With optB88-vdW, we obtain for a (100)-oriented T′-lanthanum copper oxide surface in I4/mmm, #139 (5.9 Å film) (remark: doubtful) a density of states within about 0.2 eV of the Fermi level of 0.183 states/eV per atom.
With GGA-PBEsol, we obtain for a (11-20)-oriented Cd2Hg2S3Se surface in P3m1, #156 (6.4 Å film) (remark: doubtful: it includes the strain energy of another functional's geometry) a surface energy of 0.36 J/m2.
With HSE06@PBE, we obtain for a 2D form of gallium monosulfide in P6_3mc, #186 (2 layers) a calculated smallest direct gap of 3.176 eV. As measured, bulk GaS (phase not stated) has a smallest direct gap of 3.05 eV (single crystal, 77 K).
Calculations on Ag substituting for Ni in Hf2PtNiGe2 in P-4m2 (1 in 4) with GGA-PBE yield a substitution energy of 2.37 eV.
With LDA, we obtain for a thin film exposing the (110) face of CoFe (about 12 Å thick, with Ti for the outermost Fe) a mean distance to the nearest neighbour of 2.368 Å, a height between the outermost atoms of 10.24 Å and a distance from a replaced site to the nearest atom of the rest of the film of 2.421 Å.
Calculations on scandium substituting for titanium in a sheet of titanium(IV) selenide (14.3% Sc) with r²SCAN yield a density of states within about 0.4 eV of the Fermi level of 0.182 states/eV per atom.
With LDA, we obtain for A15 Ta3Ge in Pm-3n (remark: doubtful) a density of states within about 0.4 eV of the Fermi level of 0.910 states/eV per atom.
Calculations on a (100)-oriented Hf3CN2 surface in C2/m, #12 (4.9 Å film) with PET-OMAD-S (machine-learned potential) yield a surface energy of 3.69 J/m2.
With MEAM (force field), we obtain for the (110) surface of L10 NiPd in P4/mmm (3.8 Å film) a surface energy of 1.72 J/m2.
With WC, we obtain for a neutral silicon-on-germanium antisite defect (site 2 of 4) in SnSi3Ge4 in Cm, #8 (32-atom cell, from the pure elements) (remark: doubtful: it includes the strain energy of another functional's geometry) a defect formation energy of 0.06 eV.
Calculations on a (111)-oriented gold surface (14.2 Å film) with r²SCAN yield a surface energy of 0.87 J/m2. As measured, Au (fcc, Fm-3m) has a mean surface energy of 1.4 J/m².
With HSE, we obtain for a neutral Te-on-Ga antisite (site 2 of 3) in a sheet of GaTe (36-atom cell) (remark: doubtful) a calculated widest gap near the Fermi level of 0.843 eV.